Simulation summary

According to PBEsol, Ir substituting for Mn (next to 8 Mn) in Mn3Si (Fm-3m) (16.7% Ir) has a density of states within about 0.4 eV of the Fermi level of 0.948 states/eV per atom, a spin polarisation near the Fermi level of 4.06 %, a net spin moment of the cell of 6.873 μB and a largest spin moment on one atom of 1.556 μB.
At the rVV10 level, W2SeTe3 (P2/m, #10) shows an electron effective mass of 0.49 electron masses.
At the r²SCAN level, a thin film exposing the (001) face of LaCaSi2 (≈13-Å-thick layer with the outermost Si substituted by Sn, indices in the ordered crystal's lattice basis) shows a density of states within about 0.2 eV of the Fermi level of 0.449 states/eV per atom.
At the r²SCAN level, the NiPtCo3Fe5 (110) surface (P4mm, #99) (7.7 Å thick film) shows a mean distance to the nearest neighbour of 2.413 Å, a distance between the film's outermost nuclei of 6.189 Å and a shortest distance between two atoms of 2.302 Å.
At the PBEsol level, Zn2RuY (I4/mmm, #139) shows a formation energy of -0.3 eV per atom.
At the mBEEF level, Ir8RhTi3 (P2/m, #10) (remark: doubtful: it includes the strain energy of another functional's geometry) shows a formation energy of -0.8 eV per atom.
At the HSE06 level, aluminum-site cobalt (CoAl) in AlTa2C MAX phase (1 out of 8) shows a density of states within about 0.4 eV of the Fermi level of 0.281 states/eV per atom, a spin polarisation near the Fermi level of -6.57 %, a net spin moment of the cell of 2.673 μB and a largest spin moment on one atom of 2.448 μB.
At the PBEsol level, W2Cr3Sc (Cm, #8) shows a density of states within about 0.4 eV of the Fermi level of 0.894 states/eV per atom and an energy of mixing from ScCr5 and ScW5 in the C2/m structure of 58.88 meV/atom.
According to PET-MAD-S 1.6 (machine-learned potential), the (100) surface of Zn5S3Se2 (Imm2) (3.9 Å film) has a surface energy of 0.4 J/m².
At the PBEsol level, neutral interstitial boron (B(i)) in SnZn5Y6 (Immm, #71) (24 atoms per supercell) shows a density of states within about 0.4 eV of the Fermi level of 0.716 states/eV per atom.
At the PBEsol level, GaPt2YSi (P4/nmm, #129) shows a bulk modulus of 155 GPa.
According to r²SCAN+SOC, zinc-site bismuth (BiZn) in SnZnTl2Se4 (I-42m, #121) (1 out of 4) has a substitution energy of 2.0 eV.